{"formula": "Ru(0001) surface with a 1/4 ML p(2×2) oxygen adlayer in hcp hollow sites", "case": "Cl atom (in ClMoO2; bonded to Mo) of reacted MoO2Cl2 (split into ClMoO2 (on O and Ru) and Cl (on Ru)), θ = 0.99 nm⁻²", "xc": "PBEsol ΔSCF on r2SCAN+rVV10 geometries", "remark": "not checked against measurements; other products may be lower", "core-level Cl 2p3/2 binding-energy shift (relative to Cl bonded to Mo in gaseous MoO2Cl2, after adding the adsorbate-free surface's work function) [eV]": -2.87}
{"formula": "bare monoclinic-phase ZrO2 (-111) substrate", "case": "Cl atom (bonded to 2 Zr of the surface) of reacted SiMe3Cl (split into C3H9Si (on O) and Cl (on Zr)), θ = 0.75 nm⁻²", "xc": "r2SCAN ΔSCF on r2SCAN+rVV10 geometries", "remark": "not checked against measurements; other products may be lower", "core-level Cl 2p3/2 binding-energy shift (relative to Cl bonded to Si in gaseous SiMe3Cl) [eV]": -2.18, "initial-state part of the Cl 2p3/2 shift (relative to Cl bonded to Si in gaseous SiMe3Cl) [eV]": -0.43, "final-state (screening) part of the Cl 2p3/2 shift (relative to Cl bonded to Si in gaseous SiMe3Cl) [eV]": -1.75}
{"formula": "adsorbate-free Ir (111) facet", "case": "Cl atom (bonded to 3 Ir of the surface) of reacted SiCl2 (split into ClSi (on Ir) and Cl (on Ir)), θ = 0.98 nm⁻²", "xc": "PBEsol ΔSCF on r2SCAN+rVV10 geometries", "remark": "not checked against measurements; other products may be lower", "core-level Cl 2p3/2 binding-energy shift (relative to Cl bonded to Si in gaseous SiCl2, after adding the adsorbate-free surface's work function) [eV]": -1.65}
{"formula": "adsorbate-free Cu (100) facet", "case": "Cl atom (bonded to 4 Cu of the surface) of reacted MoO2Cl2 (split into ClMoO2 (on Cu) and Cl (on Cu)), θ = 0.99 nm⁻²", "xc": "r2SCAN ΔSCF on r2SCAN+rVV10 geometries", "remark": "not checked against measurements; other products may be lower", "core-level Cl 2p3/2 binding-energy shift (relative to Cl bonded to Mo in gaseous MoO2Cl2, after adding the adsorbate-free surface's work function) [eV]": -3.24, "initial-state part of the Cl 2p3/2 shift (relative to Cl bonded to Mo in gaseous MoO2Cl2, after adding the adsorbate-free surface's work function) [eV]": -0.36, "final-state (screening) part of the Cl 2p3/2 shift (relative to Cl bonded to Mo in gaseous MoO2Cl2, after adding the adsorbate-free surface's work function) [eV]": -2.88}
{"formula": "bare bixbyite In2O3(111)", "case": "Cl atom (in Cl3Hf; bonded to Hf, and to In of the surface) of the adsorbed product of the step HfCl4 → HfCl3* + Cl*, coverage 0.56 per nm²", "xc": "PBEsol ΔSCF on r2SCAN+rVV10 geometries", "remark": "not checked against measurements; the product may have lower forms", "core-level Cl 2p3/2 binding-energy shift (relative to Cl bonded to Hf in gaseous HfCl4) [eV]": -2.56}
{"formula": "(NH2 + H)/AlN(10-10) (one Al-NH2 bond per top Al, one N-H bond per top N)", "case": "Cl atom (in ClMoO2; bonded to Mo) of the adsorbed product of the step N-H* + MoO2Cl2 → N-MoO2Cl* + HCl, θ = 1.08 nm⁻²", "xc": "r2SCAN ΔSCF on r2SCAN+rVV10 geometries", "remark": "not checked against measurements; the product may have lower forms", "core-level Cl 2p3/2 binding-energy shift (relative to Cl bonded to Mo in gaseous MoO2Cl2) [eV]": -3.96, "initial-state part of the Cl 2p3/2 shift (relative to Cl bonded to Mo in gaseous MoO2Cl2) [eV]": -2.79, "final-state (screening) part of the Cl 2p3/2 shift (relative to Cl bonded to Mo in gaseous MoO2Cl2) [eV]": -1.17}
{"formula": "am-HfO2 with a surface OH concentration of 6.7 per nm²", "case": "Cl atom (in Cl3Hf; bonded to Hf; one of 2 alike) of the adsorbed product of the step O-H* + HfCl4 → O-HfCl3* + HCl, θ = 0.84 nm⁻²", "xc": "HSE06 ΔSCF on r2SCAN+rVV10 geometries", "remark": "not checked against measurements; one small patch, and a learned potential made the glass; the product may have lower forms", "core-level Cl 2p3/2 binding-energy shift (relative to Cl bonded to Hf in gaseous HfCl4) [eV]": -2.98}
{"formula": "adsorbate-free W (110) facet", "case": "Cl atom (in Cl3Mo; bonded to Mo, and to 3 W of the surface) of the adsorbed product of the step MoCl4* → MoCl3* + Cl* (earlier: MoCl5 dissociates at its bond to Cl), θ = 0.88 nm⁻²", "xc": "PBEsol ΔSCF on r2SCAN+rVV10 geometries", "remark": "not checked against measurements; the product may have lower forms", "core-level Cl 2p3/2 binding-energy shift (relative to Cl bonded to H in gaseous HCl, after adding the adsorbate-free surface's work function) [eV]": -2.56}